Calculated properties

| Formula | Symmetry | Functional | Energy per atom referenced to the P21/c structure [meV per atom] |
|---|---|---|---|
| ZnGeN2 | P3m1 | DFT-LDA | 125.9 |